According to r2SCAN, Ca2MgN (R-3m, rhombohedral) has a density of states at the Fermi energy of 0.31 per eV per atom. At the r2SCAN level, MgCu5Al2 (P4/mmm) shows a density of states at the Fermi energy of 0.24 per eV per atom. At the r2SCAN level, FePd4Zn (P4/mmm, tetragonal) shows a density of states at the Fermi energy of 0.39 per eV per atom. According to r2SCAN, Pd8As2P (C2/m, monoclinic) has a density of states at the Fermi energy of 0.28 per eV per atom. According to r2SCAN, Sr2Pd3AgGe4 (P-4m2) has a density of states at the Fermi energy of 0.46 per eV per atom. According to r2SCAN, La9In3C2 (P-3m1, trigonal) has a density of states at the Fermi energy of 0.53 per eV per atom. At the r2SCAN level, Pd2Au3Zn4 (C2/m) shows a density of states at the Fermi energy of 0.23 per eV per atom. At the r2SCAN level, La4Ni2Hg3 (P2/m, monoclinic) shows a density of states at the Fermi energy of 0.68 per eV per atom. According to r2SCAN, Ti2IrPdAl2 (P-6m2) has a density of states at the Fermi energy of 0.77 per eV per atom. According to r2SCAN, Li2Mg2RuPdSn2 (P-4m2, tetragonal) has a density of states at the Fermi energy of 0.44 per eV per atom. At the r2SCAN level, VNi6Zn (P4/mmm, tetragonal) shows a density of states at the Fermi energy of 0.60 per eV per atom. At the r2SCAN level, Ti3TaMo8 (Immm, orthorhombic) shows a density of states at the Fermi energy of 0.63 per eV per atom.